Calculated properties

The band of the O-H stretch of hydrogen-bonded OH bonded to Si (the lower in wavenumber of 2 such; one mode per cell) at the reacting site before the step O-SiHCl2* + H2O → O-SiHCl(OH)* + HCl (earlier: SiHCl3 binds at O-H and loses Cl as HCl) on SiO2 (amorphous, surface OH: 4.1 nm⁻²) (1.5 nm² cell) was studied in rev-vdW-DF2 (remark: such values missed their lab check in r2SCAN+rVV10; one small patch, and a learned potential made the glass), where its vibrational frequency in the harmonic approximation equals 3272 cm-1. Within r2SCAN+rVV10, a gain peak (mostly the antisymmetric C-H stretch of CH3 bonded to Al) in the infrared difference spectrum (after less before, reacting groups only, field normal to the surface, 20 cm-1 line width) of the step Si-H* + AlMe3 → Si-AlMe2* + CH4 on H–Si(100)(2×1) with one Si–H bond per dimer atom (1.2 nm² cell) (remark: the product may have lower forms) is found to have a vibrational frequency in the harmonic approximation of 3091 cm-1. C on Si's site next to P on Si's site in β-Si3N4 (space group P63/m) (charge -1, C1 symmetry, local vibrational mode: the 5th highest of 5, in a phonon gap) was studied in r2SCAN (remark: its lab check passed, but had no case like this; may lie within the host's longitudinal optical band), where its vibrational frequency in the harmonic approximation equals 762 cm-1 and its vibrational frequency in the harmonic approximation with the defect's C labelled as ¹³C rather than ¹²C equals 756 cm-1.